1. Ga₃In₂N₂As₃ [Imm2, #44], under uniaxial strain of -1% in the [100] direction: PBE volume 20.2 Å³/atom
2. Mn₂Cr₂SrO₈ [C2/m, #12]: PBE+U volume 10.9 Å³/atom
3. ordered Sn₀.₁₂₅Si₀.₃₇₅Ge₀.₅ [Pmm2, #25]: PBEsol volume 22.8 Å³/atom
4. MoNaSO [R3m, #160], (0001) biaxial strain, ε = -1%: r2SCAN+D3(BJ)-ATM volume 13.3 Å³/atom